Calculations on silicon dicarbide (SiC2) [P-3m1] with PBE (remark: doubtful: it includes the strain energy of another functional's geometry) yield an E_f of 0.38 eV atom⁻¹.
With LDA, we obtain for 3C-carborundum [F-43m] (remark: doubtful: it includes the strain energy of another functional's geometry) an E_f of -0.27 eV atom⁻¹. When it is measured, the formation enthalpy is -65.3 kJ/mol (cubic, beta, 298.15 K).
With PBE, we obtain for NbMo2CN2 [P3m1] an E_f of -0.49 eV atom⁻¹.
With PET-OMat-S (machine-learned potential), we obtain for In3AlB2P3Sb3 [P31m] an E_f of 0.00 eV atom⁻¹.